At the r²SCAN+rVV10 level, UO2Cl2 [Pnma] shows a shear modulus of 19 GPa and a Young's modulus E of 47 GPa.